Simulation summary

Pt-doped Σ7 (21-30)[0001] symmetric tilt grain boundary of hcp Ru, solute swapped for a Ru atom 0.8 Å from the plane of the boundary, one per 0.61 nm² of boundary area; r²SCAN (remark: this method missed its lab check); segregation energy from substitutional solution in bulk ruthenium (negative when the solute is bound) -0.15 eV
alpha-quartz SiO2 in P3221, Mg on Si's site next to interstitial Li, charge 0, spin 1/2, about C1 symmetry, nucleus: Si with 4 O at 1.60 to 1.63 Å, 3.73 Å from the atom with the most spin; HSE06; Voronoi spin population of the atom 0.000 electrons; atomic d spin population ρd (PAW sphere) 0.001 electrons
V_O near the a-La2O3/a-SiO2 interface, interface 2, depth 2.2 Å into a-La2O3, 4 lanthanum neighbors; HSE06 (remark: one site in one model; a metastable level; the glass itself may hold the carrier; not converged with the cell's size; a lower structure may be missing; this method missed its lab check); (+2/0) charge transition level above the VBM of amorphous La2O3 3.87 eV
hydroxylated rutile SnO2(110), with 4.7 terminal OH and 4.7 bridging OH per nm², ordered monolayer of the aminosilane C12H29NSi (O-H* + R-SiMe2(NMe2) → O-SiMe2R* + HNMe2, R = octyl), areal density 2.33 nm⁻², 1-molecule supercell; rev-vdW-DF2 (remark: sensitive to the slab's thickness); number of gauche dihedrals in the tail chains 0 per cell; average number of molecule–surface bonds 1 per molecule; Si_ads–O_surf bond distance 1.69 Å
Si2CN4 (silicon carbodiimide nitride) in Aea2, orthorhombic, aluminum replacing carbon; G0W0 from r²SCAN + r²SCAN relaxation energies (remark: the carriers may be the host's own; an unsure finite-size correction; a charge may not be stable; the host's gap may be too narrow; not converged with the cell's size; not checked against measurements); transition level ε(-/3-) measured from the VBM 5.25 eV
amorphous In-Ga-Zn oxide (In:Ga:Zn = 2:3:1), O atom (bonded to 2 In and 1 Ga; 2.93 Å from the defect) at an O vacancy holding two H (charge 0; as two H on metals; the missing O was bonded to 1 In and 2 Ga; nearest metals Ga at 2.0 Å, In at 2.1 Å, Ga at 2.5 Å, In at 3.0 Å and Ga at 3.4 Å); r²SCAN (remark: not checked against measurements; a learned potential made the glass; with the core hole its sign may differ); initial-state chemical shift of the O 1s binding energy from its mean in the defect-free film -0.12 eV; O 1s binding energy shift without final-state effects, relative to the same atom in the absence of the defect 0.30 eV
MgO in Fm-3m, interstitial O, net spin 0 μB at charge 0 and 1 μB at charge -1; DD-r²SCAN (remark: a lower electronic state was found; one charge is never the lowest (negative U); from an extrapolated curve; such values missed their lab check); E(q = -1, Req of q = 0) − E(q = -1, Req of q = -1) 4.44 eV; Huang–Rhys factor for lattice relaxation after the charge-state change 0 → -1, evaluated in charge state -1 57
reaction Rh(C2H4)(acac)* → Rh(acac)* + C2H4* on Rh(100), acac: acetylacetonate; optB88-vdW//rev-vdW-DF2 (remark: this method puts whole depositions too far uphill); energy change of the surface reaction, each species adsorbed on its own 0.19 eV
bare (110) surface of RuAl, ordered monolayer of the carboxylic acid C7H6O2 (R-COOH → RCOO* + ½ H2, R = phenyl); optB88-vdW on rev-vdW-DF2 geometries (remark: not checked against measurements; r2SCAN+rVV10's magnetism here may be an artefact; a small difference, which magnifies errors; at one density or more, a carboxylate has bent over, and binds through its carbon too; at one density or more, a ring has leant over, and binds through its carbons); ΔE per added molecule (3.19 → 3.99 molecules/nm², ΔE < 0 favorable) -2.0 eV
N2O on Mo(110) with 8.9 preadsorbed Cl atoms per nm², lateral cell area: 1.12 nm²; optB88-vdW//rev-vdW-DF2 (remark: a rough estimate, and no saddle); E_pen through the adlayer (relative to the gas phase) 0.46 eV
reaction Si2H6* → 2 SiH3* on Ru/Si-terminated CsCl-type RuSi(110) precovered with 2.1 tmm per nm², 0.97 nm² cell, tmm: trimethylenemethane; harmonic transition-state theory on RPBE//rev-vdW-DF2 (remark: an adsorbate has partly split; it may split as it lands); decadic logarithm of the forward rate coefficient in s⁻¹ at 200 °C 4.2; decadic logarithm of the forward rate coefficient in s⁻¹ at 300 °C 5.8; decadic logarithm of the forward rate coefficient in s⁻¹ at 400 °C 7.0
SiO2 etching in water (cluster Si(OH)3-OSi(OH)3, Si-O bond broken by 2 HF), associative mechanism, 3 additional explicit waters, preformed etchant complex at 1 mol/L; PBE0-D3(BJ)/SMD//B3LYP-D4 (remark: this method missed its lab check); Gibbs energy ΔG of the post-reactive complex relative to the reactants at infinite separation (25 °C) 4.2 kJ/mol
amorphous InGaZnO4 of low density (5.53 g/cm³), O atom (of a hydroxyl; neighbours In at 2.09 Å (which has 5 O), In at 2.18 Å (5 O); H at 0.968 Å; 0.97 Å from the defect) at interstitial H (charge +1; as a hydroxyl; nearest metals In at 2.5 Å, In at 2.6 Å, Ga at 2.9 Å, In at 3.2 Å and In at 3.5 Å); r²SCAN with a full core hole (remark: such values missed their lab check; a learned potential made the glass); shift in the O K-edge absorption threshold with respect to the same atom without the defect 2.71 eV; change in oxygen K-edge X-ray absorption centroid energy from that of the same atom without the defect 1.00 eV
the gas-phase oxidative addition Ru(CH2CHCHCH2)(CO)2 + CH4 → RuH(CH2CHCHCH2)(CH3)(CO)2; transition-state theory with Eckart tunneling on PBE0-D3(BJ)//ωB97X-D3(BJ) (remark: the same calculation in ωB97M-V missed its lab check on rates; may be far slower at low pressure); log10 of the high-pressure-limit rate constant (cm³ molecule⁻¹ s⁻¹) at 100 °C -21.9; log10 of the high-pressure-limit rate constant (cm³ molecule⁻¹ s⁻¹) at 200 °C -20.1; log10 of the high-pressure-limit rate constant (cm³ molecule⁻¹ s⁻¹) at 300 °C -18.9; log10 of the high-pressure-limit rate constant (cm³ molecule⁻¹ s⁻¹) at 400 °C -18.0
In-Zn-O in the amorphous phase (In:Zn at. ratio 1:5), O atom (bonded to 2 In and 3 Zn; 2.96 Å from the defect) at an O vacancy (charge 0; the missing O was bonded to 4 Zn; nearest metals Zn at 1.7 Å, Zn at 1.7 Å, Zn at 1.8 Å, Zn at 2.4 Å and Zn at 3.2 Å); HSE06 on r²SCAN geometries (remark: such values missed their lab check; a learned potential made the glass); C_Q (e²qQ/h) of ¹⁷O 1.79 MHz
SiBr3Cl* → SiBr3* + Cl* elementary reaction on Si-terminated ZrSi2 ((021) facet, axes c < a < b); optB88-vdW//rev-vdW-DF2 (remark: the same calculation in rev-vdW-DF2 missed its lab check; DFT didn't follow the whole path); activation barrier relative to the adsorbed reactant 0.25 eV; ETS relative to the gas-phase reactant -0.35 eV
monoclinic zirconium(IV) oxide, defect pair of niobium replacing zirconium and an oxygen interstitial, charge 0, spin 1/2, about C1 symmetry, nucleus: O with 2 O at 2.03 to 2.31 Å and 3 Zr at 2.12 to 2.36 Å, part of the defect and with the most spin; r²SCAN on HSE06 geometries (remark: this charge is never the stable one); oxygen-17 quadrupole coupling constant (QCC) -7.78 MHz; Voronoi spin population of the atom 0.562 electrons
4H-carborundum, defect pair of arsenic replacing silicon and chlorine replacing carbon, 4H polytype, charge +1, spin 1/2, on the hexagonal site of C and the hexagonal site of Si, about Cs symmetry, nucleus: Si with 4 C at 1.89 to 1.90 Å, 2.65 Å from the atom with the most spin; PBEsol on HSE06 geometries (remark: the isotropic part lacks core polarization); Si-29 contact hyperfine constant -0.88 MHz; ²⁹Si anisotropic hyperfine parameter b (with A∥ = a + 2b) -1.47 MHz
a-InGaZnO (In:Ga:Zn = 1:4:1), Ga atom (bonded to 4 O at 1.83 to 1.91 Å) (the highest in coupling of 3 such), non-defective cell, melt-quench realization 8; r²SCAN (remark: such values missed their lab check; a learned potential made the glass); NQCC C_Q for Ga-71 12.0 MHz; EFG tensor asymmetry 0.89
Al0.25Ga0.75As/GaAs(001) with the Al0.25Ga0.75As coherently strained to the substrate, Al atom (bonded to 1 Ga at 2.39 Å and 3 As at 2.46 to 2.47 Å; bonded to the added Ga; 3.5 Å into the Al0.25Ga0.75As from the interface) at Ga on As's site (charge -2; 5.0 Å into the Al0.25Ga0.75As from the interface) in a stack; PBEsol ΔSCF on HSE06 geometries (remark: atoms' shifts narrowly missed their lab check; one small model of the interface; the alloy is an ordered stand-in; the frozen core made Al's shifts 12% off in test molecules); Al 2p chemical shift relative to the same atom in the absence of the defect -1.13 eV; ΔEB^initial(Al 2p) vs. the same atom without the defect -1.09 eV; final-state relaxation contribution to the Al 2p BE shift vs. the same atom with no defect -0.04 eV
Ta2N (tantalum heminitride) in P-3m1, trigonal, F randomly substituted for N, c = 12.1/100 per lattice site, or 36% relative to N sites only, static ions, directional average; r²SCAN + Kubo-Greenwood on PBEsol geometries (remark: the lattice partly rebuilt itself on relaxing; a cell changed shape, which a film might not allow); ρ0 181 uOhm cm; ρ_res/c (c = defect concentration) 15 μΩ cm per % of sites
Ti–O bond cleavage in Ti(OH)3-OTi(OH)3 (a cluster model of TiO2) by HBr in aqueous solution, 3 additional explicit water molecules, 1 M preassociated etchant, incoming ligand binds to the metal first; B3LYP-D4/C-PCM (remark: this method missed its lab check; rough, as its top isn't a saddle; the metal has fewer neighbors than in many solids, so may react far more easily than its film; the metal may hold too few waters; ωB97M-V's barriers on metals are below measured ones; forms with a further bridge, which can be much lower, were left out); free energy difference at 25 °C between the two points that fix the ωB97M-V barrier (upper minus lower) 46.0 kJ/mol
In-Zn-O in the amorphous phase (In:Zn at. ratio 1:1), O atom (neighbours Zn at 1.95 Å (which has 4 O), Zn at 1.99 Å (4 O), In at 2.11 Å (5 O), Zn at 2.21 Å (5 O); 3.24 Å from the defect) at an O vacancy holding one H (charge -1; as H on metal; the missing O was bonded to 1 In and 2 Zn; nearest metals Zn at 1.8 Å, In at 2.4 Å, Zn at 2.4 Å, In at 3.4 Å and Zn at 3.7 Å); HSE06 ΔSCF on r²SCAN geometries (remark: not checked against measurements; a learned potential made the glass; it may ionize in a larger cell; metals trap two of the electrons, and in HSE06 such forms are almost never as stable as charge +1; without the cell's charged background, about 0.2 eV higher per unit of positive charge); ΔEB(O 1s) with respect to the pristine-film O average -0.36 eV
amorphous Ga-Zn oxide (Ga:Zn = 2:1), O atom (neighbours Ga at 1.84 Å (which has 4 O), Zn at 1.95 Å (4 O), Ga at 1.96 Å (5 O)), defect-free, quenched sample 8, 1 eV broadening, energy scale calibrated to ZnO's measured peak; r²SCAN with a full core hole (remark: not checked against measurements; a learned potential made the glass); O K-edge XANES peak height (absolute cross section, peak 1 of 2) 1.13 Mb; absolute height of the 2nd of 2 peaks in the oxygen K-edge absorption spectrum 0.74 Mb